Simulation summary

MACE-MPA-0 (machine-learned potential) run on Pd2Cu2Sn [C2/m] finished: bulk modulus B = 119 GPa